Q: What does PBEsol give for rubidium potassium palladium bromide (RbKPdBr4) [Pmmm] (+1.12% shear strain between [001] and [100])?
A: The computed energy band gap is 1.26 eV.

Task: estimate the HSE06+D3 result for 4H-SnS2 (+3.6% shear strain between [0001] and [1-100]).
Answer: ⟨d_NN⟩ 2.555 Å, shortest Sn–neighbor distance in the first coordination shell 2.554 Å and longest Sn bond length in the first coordination shell 2.560 Å

Task: estimate the sX-LDA result for RbHI2 [I4/mcm].
Answer: computed smallest valence-to-conduction band gap at the same k-point 4.434 eV and directionally averaged hole effective mass (harmonic mean) 0.743 m_e

Task: estimate the r2SCAN result for InAl5As4P2 [P3m1].
Answer: lowest zone-center optical phonon frequency (negative if imaginary) 43.37 cm^-1, direction-averaged lattice contribution to the thermal conductivity at 300 K 38.22 W/mK, phonon thermal conductivity κ_ph in the plane normal to c at 300 K 46.57 W/mK and Tr(κ_L)/3 at 300 K with zero isotopic mass variance 38.26 W/mK

Task: estimate the r2SCAN result for magnesium rhodium gallium silicide (Mg2Rh4GaSi) [P4/mmm].
Answer: electrical resistivity at 300 K 3.9 μΩ-cm

Task: estimate the r2SCAN result for Al5P3NSb [R3m].
Answer: lowest zone-center optical phonon frequency (negative if imaginary) 51.31 cm^-1

Task: estimate the PBEsol+SOC result for gamma-Ni2SiO4 (-1.6% biaxial strain in the (110) plane).
Answer: magnetic moment per atom 0.57 μ_B/atom

Task: estimate the SevenNet-l3i5+D3(BJ) (machine-learned potential) result for chalcopyrite MgSiAs2 [I-42d] (+3% biaxial strain in the (001) plane).
Answer: strain energy per atom 6.856 meV atom⁻¹ and average in-plane normal stress (+ tensile, − compressive) 1.592 GPa

Q: What does r2SCAN give for strontium tin telluride (SrSnTe2) [R-3m]?
A: The directionally averaged hole effective mass (harmonic mean) is 0.333 m_e.

Task: estimate the r²SCAN+D3(BJ) result for NbTeSe4 [C2/c] (remark: doubtful: the cell and its end members may not have kept one structure).
Answer: formation energy referenced to the C2/m phases of TeSe2 and NbSe2 64.96 meV atom⁻¹

Q: What does PBEsol give for Ta2Fe2Ir3Rh [Fmmm]?
A: The V/N is 13.8 A^3/atom.

Q: What does HSE06 give for AgCuAl2 intermetallic [Pmmm]?
A: The density of states within about 0.2 eV of the Fermi energy is 0.257 states/eV per atom and the average band velocity magnitude at E_F is 11.46 10⁵ m/s.

Q: What does PBEsol give for Ba4LiZn [P4/mmm]?
A: The elastic stiffness coefficient c33 is 18.76 GPa, the elastic stiffness coefficient c44 is 10.02 GPa, the unscreened plasma energy averaged over polarisation directions is 2.581 eV, the in-plane Drude plasma frequency is 2.927 eV, the Drude plasma energy ħω_p along the c axis is 1.687 eV and the direction-averaged resistivity scaling figure of merit (ρ_0λ) is 25.23 10⁻¹⁶ Ω m².

Q: What does PET-OMAD-S (machine-learned potential) give for ordered In2SnSe0.5S0.5 [I-4]?
A: The formation enthalpy is -0.19 eV per atom.

Q: What does r2SCAN give for Ga4Al2N4SbP [Cm] (+3% biaxial strain in the (100) plane, other dimensions held) (remark: without LO-TO splitting)?
A: The highest phonon wavenumber at q = 0 (without LO–TO splitting) is 594 cm^-1.

Q: What does r2SCAN give for IrPd intermetallic [P-6m2]?
A: The density of states within about 0.2 eV of the Fermi energy is 1.652 states/eV per atom, the average band velocity magnitude at E_F is 2.962 10⁵ m/s, the unscreened plasma energy averaged over polarisation directions is 6.647 eV, the in-plane Drude plasma frequency is 6.586 eV, the Drude plasma energy ħω_p along the c axis is 6.767 eV and the direction-averaged resistivity scaling figure of merit (ρ_0λ) is 5.086 10⁻¹⁶ Ω m².

Q: What does vdW-DF2 give for CoTeI [Pmmn] (at 3 GPa)?
A: The density of states within about 0.2 eV of the Fermi energy is 0.644 states/eV per atom.

Q: What does PBEsol give for tantalum tungsten zirconium carbide (TaWZr2C4) [P2/m] (on the lattice of TaWV2C4)?
A: The dimensionless electron–phonon coupling λ_el-ph is 0.469 and the electron mean free path at 300 K is 8.443 nm.

Q: What does r2SCAN give for TiRu4Pt intermetallic [F-43m] (on the lattice of TiCo4Pt) (remark: without LO-TO splitting)?
A: The highest phonon wavenumber at q = 0 (without LO–TO splitting) is 499 cm^-1.

Q: What does r²SCAN-L give for ZrAgGa intermetallic [P-6m2]?
A: The V/N is 18.4 A^3/atom.

Task: estimate the PET-MAD-S 1.6 (machine-learned potential) result for TiCd2 [P4/nmm].
Answer: lowest zone-center optical phonon frequency (negative if imaginary) 39.95 cm^-1

Q: What does HSE06 give for Ba4GeP [P4/mmm]?
A: The V/N is 40.4 A^3/atom.

Task: estimate the HSE06 result for cesium potassium telluride (CsKTe) [P4_2/mmc].
Answer: V/N 53.8 A^3/atom

Task: estimate the r²SCAN+SOC result for Ti2Al3 intermetallic [C2/m].
Answer: density of states within about 0.2 eV of the Fermi energy 0.749 states/eV per atom

Task: estimate the HSE06 result for Ba2SeF2 [I4/mmm].
Answer: V/N 24.4 A^3/atom

Task: estimate the PBEsol result for bismuth thallium fluoride (BiTlF6) [R-3] (+1.2% biaxial strain in the (10-10) plane) (remark: without LO-TO splitting).
Answer: highest phonon wavenumber at q = 0 (without LO–TO splitting) 503 cm^-1

Task: estimate the PET-MAD-S 1.6 (machine-learned potential) result for sodium lanthanum telluride (NaLaTe2) [R-3m].
Answer: formation enthalpy -1.69 eV per atom

Task: estimate the PBEsol result for yttrium molybdenum nitride (YMoN3) [Ama2] (-0.75% biaxial strain in the (010) plane).
Answer: computed energy band gap 0.95 eV

Q: What does HSE06 give for ilmenite-type MgGeO3 (+1.5% biaxial strain in the (10-10) plane)?
A: The c is 13.96 Å, the calculated density is 4.874 g/cm3, the ⟨d_NN⟩ is 1.899 Å, the shortest Mg–neighbor distance in the first coordination shell is 2.025 Å, the longest Mg bond length in the first coordination shell is 2.230 Å and the lattice strain perpendicular to the (10-10) planes is -0.880 %.
In the lab, unstrained MgGeO3 (ilmenite, R-3) shows a = 4.936, c = 13.76 Å and a density of 4.97 g/cm³.

Task: estimate the LDA result for Ag2GaScS4 [I-4] (remark: without LO-TO splitting).
Answer: highest phonon wavenumber at q = 0 (without LO–TO splitting) 375 cm^-1

Q: What does HSE06 give for Ca2Si [Fm-3m] (+1.5% uniaxial strain along [001])?
A: The computed energy band gap is 1.01 eV.
When unstrained Ca2Si (Pnma) is measured, the band gap is 0.9 eV (298 K, from conductivity slope or optical absorption edge, not stated which).

Q: What does mTASK give for MgTiGa2 intermetallic [P4/mmm]?
A: The density of states within about 0.2 eV of the Fermi energy is 0.319 states/eV per atom and the average band velocity magnitude at E_F is 6.015 10⁵ m/s.